Calculations on the SnSSe-on-ZrS$_{2}$ bilayer with the SnSSe layer ordered Se-Sn-S upward, in the intermediate stacking midway between AbC AcB and AbC BaC (stacking written from the bottom layer up, anion sites capitalized, lattice mismatch fully accommodated by strain) with rev-vdW-DF2 (remark: not checked against measurements; sensitive to the choice of valence shells) yield an energy difference relative to the AbC AcB stacking configuration of 20.83 meV per unit cell and a van der Waals gap (distance between facing atomic planes) of 3.122 angstrom. Calculations on SnSSe (Se-Sn-S upward) on PtSe$_{2}$, AbC BaC stacked heterobilayer (stacking written from the bottom layer up, anion sites capitalized, lattice mismatch fully accommodated by strain) with HSE06-D3(BJ) on r2SCAN+rVV10 geometries (remark: not checked against measurements; sensitive to the layer spacing, which this method didn't relax) yield an energy difference relative to the AbC AcB stacking configuration of -1.19 meV per unit cell. With HSE06-D3(BJ) on r2SCAN+rVV10 geometries, we obtain for the HfSSe-on-HfSe$_{2}$ bilayer with the HfSSe layer ordered Se-Hf-S upward, in the intermediate stacking midway between AbC AcB and AbC BaC (stacking written from the bottom layer up, anion sites capitalized, lattice mismatch fully accommodated by strain) (remark: not checked against measurements; sensitive to the layer spacing, which this method didn't relax) an energy difference relative to the AbC AcB stacking configuration of 22.88 meV per unit cell. Calculations on ZrSSe (Se-Zr-S upward) on ZrS$_{2}$, AbC BaC stacked heterobilayer (stacking written from the bottom layer up, anion sites capitalized, lattice mismatch fully accommodated by strain) with LDA (remark: not checked against measurements) yield an energy difference relative to the AbC AcB stacking configuration of 4.35 meV per unit cell, a van der Waals gap (distance between facing atomic planes) of 2.892 angstrom, a potential step ΔV (upper minus lower vacuum) of -48.0 mV, an interlayer shear phonon frequency with the layers treated as rigid of 15.6 1/cm and an interlayer breathing mode frequency in the rigid-layer approximation of 39.2 1/cm. Calculations on bilayer CdCl$_{2}$ (antiparallel) with an upper-layer displacement of 5/12 × the long cell diagonal from AbC CbA (sites lettered from the bottom, anions in capitals, AbC AcB is at 1/3) with r2SCAN+rVV10 (remark: not checked against measurements) yield an energy difference relative to the AbC AcB stacking configuration of 8.00 meV per unit cell, a van der Waals gap (distance between facing atomic planes) of 3.053 angstrom and a potential step ΔV (upper minus lower vacuum) of -10.1 mV. Calculations on a van der Waals heterobilayer of CdCl$_{2}$ on ZrSe$_{2}$, antiparallel, with an interlayer shift halfway between AbC AcB and AbC BaC stacking (stacking written from the bottom layer up, anion sites capitalized, lattice mismatch fully accommodated by strain) with rev-vdW-DF2 (remark: not checked against measurements; sensitive to the choice of valence shells) yield an energy difference relative to the AbC AcB stacking configuration of 17.15 meV per unit cell and a van der Waals gap (distance between facing atomic planes) of 3.167 angstrom. Calculations on an antiparallel bilayer of CdI2-type ZnBr2 on ZrSe2 in AbC CbA stacking (stacking written from the bottom layer up, anion sites capitalized, lattice mismatch fully accommodated by strain) with HSE06-D3(BJ) on r2SCAN+rVV10 geometries (remark: not checked against measurements; sensitive to the layer spacing, which this method didn't relax) yield an energy difference relative to the AbC AcB stacking configuration of 95.82 meV per unit cell. Calculations on a bilayer of HfSSe (S-Hf-Se from the bottom) midway between AbC AcB and AbC BaC stacking (sites lettered from the bottom, anions in capitals) with optB86b-vdW (remark: not checked against measurements; sensitive to the choice of valence shells) yield an energy difference relative to the AbC AcB stacking configuration of 10.15 meV per unit cell and a van der Waals gap (distance between facing atomic planes) of 3.164 angstrom.